[DFT-PBEsol] BaAlSiH (P3m1), -0.8% uniaxial strain along [0001]: average transverse strain = 0.133 %
[DFT-PBEsol] Zn2MgO3 (P3m1, no. 156), +1.5% uniaxial strain along [0001]: average transverse strain = -0.421 %
[DFT (r2SCAN)] TiSiC2 (P3m1, no. 156), +2% uniaxial strain along [1-100]: average transverse strain = -0.623 %
[DFT-PBEsol] AlSc2N3 (I4/mmm, no. 139), +4.5% uniaxial strain along [001]: average transverse strain = -0.991 %
[DFT-PBEsol] In2AlN3 (P-3m1), -1.2% uniaxial strain along [0001]: average transverse strain = 0.242 %
[DFT-PBEsol] hcp scandium, -4.5% uniaxial strain along [0001]: average transverse strain = 0.948 %
[DFT-PBEsol] cubic zinc(II) sulfide, +1% uniaxial strain along [110] (remark: doubtful): average transverse strain = -0.278 %
[DFT-PBEsol] AlNb2C MAX phase, +1.2% uniaxial strain along [0001]: average transverse strain = -0.335 %
[DFT-PBEsol] K2PdC2 (P-3m1), +1% uniaxial strain along [0001]: average transverse strain = -0.195 %
[DFT-PBEsol] delafossite CuGaO2 (R-3m), +3.6% uniaxial strain along [0001]: average transverse strain = -0.995 %
[DFT-PBEsol] ZnBeSeTe (R3m, no. 160), +1% uniaxial strain along [0001]: average transverse strain = -0.283 %
[DFT-PBEsol] BeHgS2 (R3m), +1.2% uniaxial strain along [0001]: average transverse strain = -0.443 %
[DFT-PBEsol] GaInN2 (R3m, no. 160), +1.5% uniaxial strain along [0001]: average transverse strain = -0.348 %
[DFT (r2SCAN)] B2NP (P-4m2, no. 115), +1% uniaxial strain along [001]: average transverse strain = -0.192 %
[DFT-PBEsol] beta-Li3N (P63/mmc), +3% uniaxial strain along [1-100]: average transverse strain = -0.697 %
[DFT-PBEsol] tetragonal lanthanum carbide, -1% uniaxial strain along [110]: average transverse strain = 0.171 %
[DFT-PBEsol] Cd2SSe (P-4m2, no. 115), +1% uniaxial strain along [001]: average transverse strain = -0.417 %
[DFT (r2SCAN)] SnSiO4 (I-4, no. 82), -1.2% uniaxial strain along [001]: average transverse strain = 0.469 %
[DFT-PBEsol] Zn2SeTe (P-4m2, no. 115), +2% uniaxial strain along [001]: average transverse strain = -0.718 %
[DFT-PBEsol] theta-tantalum mononitride (P-6m2, no. 187), +2.25% uniaxial strain along [1-100]: average transverse strain = -0.446 %
[DFT-PBEsol] SnAu5 (R32, no. 155), +1.6% uniaxial strain along [0001]: average transverse strain = -0.536 %
[DFT-PBEsol] MgZnO2 (R3m), +1.5% uniaxial strain along [11-20]: average transverse strain = -0.551 %
[DFT-PBEsol] hexagonal lanthanum(III) oxide, -3.6% uniaxial strain along [0001]: average transverse strain = 0.953 %
[DFT (r2SCAN)] SiGe (P-3m1, no. 164), +3.6% uniaxial strain along [0001]: average transverse strain = -0.398 %
[DFT-PBEsol] NiAs-type ScTe (P63/mmc), +2.4% uniaxial strain along [0001]: average transverse strain = -1.074 %
[DFT-PBEsol] Cu2La (P6/mmm, no. 191), +2.4% uniaxial strain along [0001]: average transverse strain = -0.636 %
[DFT (r2SCAN)] Ge2SiC (P-4m2, no. 115), -3% uniaxial strain along [001]: average transverse strain = 0.850 %
[DFT-PBEsol] GaAlN2 (P4/mmm), -3% uniaxial strain along [001]: average transverse strain = 1.008 %
[DFT-PBEsol] wurtzite AlN (P63mc), +1.2% uniaxial strain along [1-100]: average transverse strain = -0.303 %
[DFT-PBEsol] AlBNP (P3m1, no. 156), -1.5% uniaxial strain along [1-100]: average transverse strain = 0.259 %
[DFT-PBEsol] Ti2CGe MAX phase (P63/mmc), -0.75% uniaxial strain along [0001]: average transverse strain = 0.202 %
[DFT-PBEsol] GaBP2 (R3m), +3% uniaxial strain along [11-20]: average transverse strain = -0.548 %